Computed values

Crystal & Space group & System & Functional & Lowest ω_opt(Γ) (< 0 if imaginary) [cm⁻¹] \\
\hline
YP5 & P2_1/m & uniaxial [010] strain of -1.6% & HSE06 & 108.1 \\